Calculated properties

With r2SCAN+rVV10, we obtain for the P21/c monoclinic phase of Hf0.5Zr0.5O2 with Sc dopants on 6.25% of cation sites and W co-dopants on 3.12% (0 GPa, Zr15Hf14Sc2WO64 quasirandom supercell, single configuration) a CN_eff(W) of 6.3, a mean bond distance of W to its bonded neighbours of 1.968 Å, a CN_eff(O) of 3.4 and a mean bond distance of O to its bonded neighbours of 2.126 Å.